Computed values

compound  symmetry  system  theory  remark  work function Φ [eV]
Ba5 Ca1  Amm2  (010) surface plane, 8.5 Å film  HSE06  doubtful: the cells may differ in a second way, such as a distortion that only some of them made, so their differences needn't come from the stated change  2.37